First-principles data

r2SCAN and r2SCAN+rVV10 gives rhombohedral CaIn2P2 in No. 166 an electronic part of the relative permittivity (εel) of 10.1, a vibrational part of the static dielectric constant of 6.75, a refractive index (RI) of 3.18, a birefringence δ of 0.165, a reflectivity below the band gap of 0.272 and an electronic polarisability of 22.1 Å³ per formula unit.
r²SCAN gives tetragonal NaMnP in No. 129 (temperature: 600 K) a Λ_median of heat-carrying phonons of 14 nm, a median vg of heat-carrying phonons of 2.9 km s⁻¹ and a κ-weighted median phonon relaxation time of 4.2 ps.